Calculated properties

With BEEF-vdW on rev-vdW-DF2 geometries, we obtain for an ordered monolayer of the silanetriol C6H7F9O3Si (O-H* + R-Si(OH)3 → O-Si(OH)2R* + H2O, R = 1H,1H,2H,2H-perfluorohexyl) on 4H-SiC(0001) with one OH on every top-layer Si atom (surface density 2.44 molecules per nm², 1 in each cell) (remark: this kind of calculation missed its lab check; on the hexagonally stacked one of this polytype's two terraces; such changes were mostly too negative; the silanes aren't cross-linked; the uncoated slab has two close forms, which differ in work function) a work function shift relative to the uncoated surface, from the vacuum potential step in the absence of band bending of 1.65 eV. Calculations on an ordered monolayer of the sulfonic acid C10H5F17O3S (R-SO3H → RSO3* + ½ H2, R = 1H,1H,2H,2H-perfluorodecyl) on bare Ta(110) (3.72 molecules per nm², 2 per cell) with optB88-vdW on rev-vdW-DF2 geometries (remark: this kind of calculation missed its lab check; such changes were mostly too negative; noisy by about 0.05 eV) yield a work function shift relative to the uncoated surface of -1.20 eV. Calculations on an ordered monolayer of the thiol C2H6S (R-SH → RS* + H*, R = ethyl, H* on a surface anion) on clean rutile TiO2(110) slab (surface density 5.23 molecules per nm², 2 in each cell) with r²SCAN+rVV10 on rev-vdW-DF2 geometries (remark: this kind of calculation missed its lab check; sensitive to the slab's thickness; such changes were mostly too negative; not every molecule is bonded to the surface; protons moved, so the layer isn't quite the equation's product) yield a work function shift relative to the uncoated surface, from the vacuum potential step in the absence of band bending of -0.18 eV. Calculations on an ordered monolayer of the amine C12H27N (R-NH2 → RNH2*, R = dodecyl) on adsorbate-free NiAl(110) (surface density 3.46 molecules per nm², 2 in each cell) with rev-vdW-DF2 (remark: this kind of calculation missed its lab check; such changes were mostly too negative) yield a work function shift relative to the uncoated surface of -2.50 eV. Calculations on an ordered monolayer of the thiol C11H25NS (R-SH → RS* + ½ H2, R = 11-aminoundecyl) on bare Al(111) surface (surface density 4.84 molecules per nm², 1 in each cell) with optB88-vdW on rev-vdW-DF2 geometries (remark: this kind of calculation missed its lab check; such changes were mostly too negative; noisy by about 0.05 eV; a thicker slab binds a little more weakly) yield a work function shift relative to the uncoated surface of -1.25 eV. Calculations on an ordered monolayer of the phosphonic acid C10H6F17O3P (R-PO(OH)2 → RPO3H* + ½ H2, R = 1H,1H,2H,2H-perfluorodecyl) on bare Pt(111) surface (surface density 2.5 molecules per nm², 1 in each cell) with rev-vdW-DF2 (remark: this kind of calculation missed its lab check; such changes were mostly too negative) yield a work function shift relative to the uncoated surface of -0.13 eV. With BEEF-vdW on rev-vdW-DF2 geometries, we obtain for an ordered monolayer of the amine C18H39N (R-NH2 → RNH2*, R = octadecyl) on bare Ni(111) (4.81 molecules per nm², 1 per cell) (remark: this kind of calculation missed its lab check; such changes were mostly too negative) a work function shift relative to the uncoated surface of -3.06 eV. Calculations on an ordered monolayer of the carboxylic acid C7H5F9O2 (R-COOH → RCOO* + ½ H2, R = 1H,1H,2H,2H-perfluorohexyl) on bare Ag(111) (3.47 molecules per nm², 1 per cell) with rev-vdW-DF2 (remark: this kind of calculation missed its lab check; such changes were mostly too negative) yield a work function shift relative to the uncoated surface of 1.40 eV. Calculations on an ordered monolayer of the carboxylic acid C5H10O2 (R-COOH → RCOO* + ½ H2, R = butyl) on adsorbate-free RuAl(110) (surface density 5.32 molecules per nm², 2 in each cell) with BEEF-vdW on rev-vdW-DF2 geometries (remark: this kind of calculation missed its lab check; r2SCAN+rVV10's magnetism here may be an artefact; such changes were mostly too negative) yield a work function shift relative to the uncoated surface of -1.47 eV. With rev-vdW-DF2, we obtain for an ordered monolayer of the sulfonic acid C12H26O3S (R-SO3H → RSO3* + ½ H2, R = dodecyl) on bare Cu(100) (5.26 molecules per nm², 2 per cell) (remark: this kind of calculation missed its lab check; such changes were mostly too negative) a work function shift relative to the uncoated surface of -0.59 eV. With BEEF-vdW on rev-vdW-DF2 geometries, we obtain for an ordered monolayer of the alcohol C12H26O (R-OH → RO* + ½ H2, R = dodecyl) on bare Au(111) surface (surface density 3.92 molecules per nm², 2 in each cell) (remark: this kind of calculation missed its lab check; such changes were mostly too negative; without the herringbone reconstruction) a work function shift relative to the uncoated surface of -0.55 eV. Calculations on an ordered monolayer of the alkyne C20H38 (R-C≡CH → RCC* + ½ H2, R = octadecyl) on bare Co(0001) (4.76 molecules per nm², 1 per cell) with r²SCAN+rVV10 on rev-vdW-DF2 geometries (remark: this kind of calculation missed its lab check; such changes were mostly too negative) yield a work function shift relative to the uncoated surface of -1.44 eV. With rev-vdW-DF2, we obtain for an ordered monolayer of the sulfonic acid C10H5F17O3S (R-SO3H → RSO3* + H*, R = 1H,1H,2H,2H-perfluorodecyl, H* on a surface anion) on HfO2(001) (monoclinic, clean surface) (surface density 2.53 molecules per nm², 2 in each cell) (remark: this kind of calculation missed its lab check; such changes were mostly too negative; the surface may rebuild to a lower form; includes a rearrangement of the surface) a work function shift relative to the uncoated surface, from the vacuum potential step in the absence of band bending of -0.54 eV. With rev-vdW-DF2, we obtain for an ordered monolayer of the carboxylic acid C12H22O2 (R-COOH → RCOO* + H*, R = undec-10-enyl, H* on a surface anion) on adsorbate-free GaN(10-10) (surface density 2.43 molecules per nm², 2 in each cell) (remark: this kind of calculation missed its lab check; such changes were mostly too negative) a work function shift relative to the uncoated surface, from the vacuum potential step in the absence of band bending of -1.13 eV. With r²SCAN+rVV10 on rev-vdW-DF2 geometries, we obtain for an ordered monolayer of the amine C12H27N (R-NH2 → RNH2*, R = dodecyl) on bare Rh(111) (4.6 molecules per nm², 2 per cell) (remark: this kind of calculation missed its lab check; such changes were mostly too negative) a work function shift relative to the uncoated surface of -3.17 eV. Calculations on an ordered monolayer of the phosphonic acid C12H27O3P (R-PO(OH)2 → RPO3H* + H*, R = dodecyl, H* on a surface anion) on clean rutile SnO2(110) slab (surface density 2.33 molecules per nm², 1 in each cell) with BEEF-vdW on rev-vdW-DF2 geometries (remark: this kind of calculation missed its lab check; sensitive to the slab's thickness; such changes were mostly too negative; protons moved, so the layer isn't quite the equation's product) yield a work function shift relative to the uncoated surface, from the vacuum potential step in the absence of band bending of -1.16 eV. Calculations on an ordered monolayer of the sulfonic acid C18H38O3S (R-SO3H → RSO3* + H*, R = octadecyl, H* on a surface anion) on adsorbate-free MgO(100) (surface density 4.55 molecules per nm², 2 in each cell) with r²SCAN+rVV10 on rev-vdW-DF2 geometries (remark: this kind of calculation missed its lab check; such changes were mostly too negative) yield a work function shift relative to the uncoated surface, from the vacuum potential step in the absence of band bending of 1.43 eV. With rev-vdW-DF2, we obtain for an ordered monolayer of the phosphonic acid C18H39O3P (R-PO(OH)2 → RPO3H* + ½ H2, R = octadecyl) on adsorbate-free ZrN(100) (surface density 4.77 molecules per nm², 1 in each cell) (remark: this kind of calculation missed its lab check; such changes were mostly too negative) a work function shift relative to the uncoated surface of 0.16 eV. Calculations on an ordered monolayer of the alcohol C4H10O (R-OH → RO* + H*, R = butyl, H* on a surface anion) on adsorbate-free AlN(10-10) (surface density 2.59 molecules per nm², 2 in each cell) with BEEF-vdW on rev-vdW-DF2 geometries (remark: this kind of calculation missed its lab check; such changes were mostly too negative) yield a work function shift relative to the uncoated surface, from the vacuum potential step in the absence of band bending of -1.04 eV. Calculations on an ordered monolayer of the carboxylic acid C13H26O2 (R-COOH → RCOO* + H*, R = dodecyl, H* on a surface anion) on unpassivated (010) face of β-Ga2O3 (surface density 4.37 molecules per nm², 3 in each cell) with r²SCAN+rVV10 on rev-vdW-DF2 geometries (remark: this kind of calculation missed its lab check; such changes were mostly too negative) yield a work function shift relative to the uncoated surface, from the vacuum potential step in the absence of band bending of -1.71 eV. Calculations on an ordered monolayer of the alkene C6H12 (Ge-H* + R-CH=CH2 → Ge-CH2CH2R*, R = butyl) on H/Ge(111) (1 ML, on-top sites) (surface density 3.61 molecules per nm², 1 in each cell) with rev-vdW-DF2 (remark: this kind of calculation missed its lab check; such changes were mostly too negative) yield a work function shift relative to the uncoated surface, from the vacuum potential step in the absence of band bending of -0.70 eV. With BEEF-vdW on rev-vdW-DF2 geometries, we obtain for an ordered monolayer of the alcohol C8H18O (R-OH → RO* + H*, R = octyl, H* on a surface anion) on ZrO2(001) (monoclinic, clean surface) (surface density 3.73 molecules per nm², 1 in each cell) (remark: this kind of calculation missed its lab check; such changes were mostly too negative; the surface may rebuild to a lower form) a work function shift relative to the uncoated surface, from the vacuum potential step in the absence of band bending of -1.10 eV. With rev-vdW-DF2, we obtain for an ordered monolayer of the sulfonic acid C4H10O3S (R-SO3H → RSO3* + ½ H2, R = butyl) on adsorbate-free TiN(100) (surface density 3.74 molecules per nm², 1 in each cell) (remark: this kind of calculation missed its lab check; such changes were mostly too negative) a work function shift relative to the uncoated surface of 1.07 eV. With rev-vdW-DF2, we obtain for an ordered monolayer of the sulfonic acid C12H26O3S (R-SO3H → RSO3* + H*, R = dodecyl, H* on a surface anion) on bare tetragonal SrTiO3(001), SrO-ended (surface density 4.95 molecules per nm², 3 in each cell) (remark: this kind of calculation missed its lab check; such changes were mostly too negative) a work function shift relative to the uncoated surface, from the vacuum potential step in the absence of band bending of 1.99 eV.